Simulation summary

tetragonal CeFePN [P4/nmm, #129] / r²SCAN / maximum magnetic moment on an individual atom 0.67 Bohr magnetons / magnetisation μ_0M 0.00 T / magnitude of the spin polarisation P at the Fermi energy 0.0 % / magnetic energy difference ΔE = E_other − E_FM (lowest-energy other order) -9.7 meV per magnetic atom
orthorhombic ZrFeSi [Pnma, #62] / PBE / magnetic moment per atom 0.00 μB per atom
hexagonal BaAgSn [P6₃/mmc, #194] / r2SCAN+rVV10 / magnetic moment per atom 0.00 μB per atom
CuAu2Zn [Fm-3m] / r²SCAN / theoretical density 14.46 g cm⁻³ / E_compound − E_competing phases -7 meV per atom / E_coh 3.21 eV/atom / DOS at E_F 0.26 per eV per atom
tetragonal PtAl₅ [I4/mcm, #140] / phonons alone in PBEsol, at 300 K / electron mean free path at 300 K 15.6 nm
tetragonal BaY₂Si₃O₁₀ [P4/mmm, #123] / r²SCAN / magnetic moment per atom 0.00 μB per atom
tetragonal Zr₃Sb [I4̄, #82] / r²SCAN / magnetic moment per atom 0.00 μB per atom
tetragonal Ca₂TiO₄ [I4/mmm, #139] / HSE06 / ΔE_f -3.16 eV/atom